Simulation summary

According to DFT (PBEsol), CaZnAsH [R-3m] has a Debye temperature from elastic constants of 403.5 K. According to DFT (PBEsol), Zr3Ni2Si4 [C2/m] has a Debye temperature from elastic constants of 520.9 K. At the DFT (PBEsol) level, La12PdAuIn4 [P-62m, No. 189] shows a Debye temperature from elastic constants of 164.6 K. According to PET-OMAD-S (machine-learned potential), Li2BaAsP [Fmm2, No. 42] has a Debye temperature from elastic constants of 362.5 K. At the HSE06 hybrid DFT level, Ag2Al2SeS3 [C2, No. 5] shows a Debye temperature from elastic constants of 271.3 K. At the DFT (PBEsol) level, SrPtAl3 [Fmm2, No. 42] shows a Debye temperature from elastic constants of 307.2 K. At the r2SCAN meta-GGA level, Zn3PbSe4 [Pm-3m, No. 221] shows a Debye temperature from elastic constants of 264.1 K. At the PET-OMat-S (machine-learned potential) level, InGa3AlSb5 [Cm, No. 8] shows a Debye temperature from elastic constants of 231.8 K. According to DFT (PBEsol), SrInAlTe4 [P4/nbm] has a Debye temperature from elastic constants of 172.6 K. According to PET-OMat-S (machine-learned potential), Mo4Mn5CrFe2 [C2/m, No. 12] has a Debye temperature from elastic constants of 455.3 K. According to DFT (PBEsol), Au2AgZn [R-3m, No. 166] has a Debye temperature from elastic constants of 182.0 K. According to r2SCAN meta-GGA, TiVN2 [P4/mmm, No. 123] has a Debye temperature from elastic constants of 890.7 K. According to PET-OMat-S (machine-learned potential), Cu2Co2TiSnSe8 [C2/m, No. 12] has a Debye temperature from elastic constants of 273.6 K. According to PET-OMat-S (machine-learned potential), Hg2Zn3S3Te2 [Cm, No. 8] has a Debye temperature from elastic constants of 207.8 K. At the DFT (PBEsol) level, Ta4Mo3Ir [Pmmm, No. 47] shows a Debye temperature from elastic constants of 345.6 K. According to DFT (PBEsol), Pt2CuZn [R-3m] has a Debye temperature from elastic constants of 298.8 K. At the PET-OMat-S (machine-learned potential) level, V6NiPt3 [Amm2, No. 38] shows a Debye temperature from elastic constants of 232.9 K. At the r2SCAN meta-GGA level, Ca2PdAu [Cmmm, No. 65] shows a Debye temperature from elastic constants of 221.6 K. According to r2SCAN meta-GGA, W2MoGe3Si3 [I4mm, No. 107] has a Debye temperature from elastic constants of 571.6 K. According to DFT (PBEsol), NaLi2MoO3F3 [R3, No. 146] has a Debye temperature from elastic constants of 433.7 K. At the SevenNet-0 (machine-learned potential) level, CoRh2Se2S2 [Imma] shows a Debye temperature from elastic constants of 235.3 K. According to DFT (PBEsol), Ni2AuAgSn4 [C2/m, No. 12] has a Debye temperature from elastic constants of 252.5 K. According to DFT (PBEsol), CoAl2Si2 [C2/m] has a Debye temperature from elastic constants of 542.5 K. At the DFT (PBEsol) level, CaPtZn2 [R3m, No. 160] shows a Debye temperature from elastic constants of 248.9 K. According to PET-OMat-S (machine-learned potential), BaCoSe2O8 [C2/m, No. 12] has a Debye temperature from elastic constants of 308.2 K. According to SevenNet-0+D3(BJ) (machine-learned potential), lithiotantite (LiTa3O8) has a Debye temperature from elastic constants of 392.3 K. According to DFT (PBEsol), Sc3AsTe [P21/m, No. 11] has a Debye temperature from elastic constants of 334.6 K. According to DFT (PBEsol), WInO4 [P21/c, No. 14] has a Debye temperature from elastic constants of 444.3 K. At the PET-MAD-S 1.6 (machine-learned potential) level, Ta2Ti3Nb4 [Fmmm] shows a Debye temperature from elastic constants of 169.4 K. According to MACE-MPA-0 (machine-learned potential), KRb2SnPbCl8 [P-1, No. 2] has a Debye temperature from elastic constants of 132.8 K. According to DFT (PBEsol), SrRuSi2 [P21/m, No. 11] has a Debye temperature from elastic constants of 406.1 K. At the DFT (PBEsol) level, Y6P5As [C2/m, No. 12] shows a Debye temperature from elastic constants of 418.2 K.